Simulation summary

Within HSE06+D3(BJ), hexagonal W2MoS4Se2 [No. 187] is found to have an atomic volume of 18.0 Å³ per atom.
Within HSE06 hybrid DFT, tetragonal CaLaPd [No. 107] (remark: doubtful: it includes the strain energy of another functional's geometry) is found to have a formation energy of -0.55 eV/atom.
Within DFT (PBEsol), rhombohedral Mg5STe4 [No. 160] is found to have a CBM effective mass of 0.22 mₑ.
Within HSEsol, trigonal Cs2LiGaCl6 [No. 164] is found to have a calculated band gap of 4.81 eV.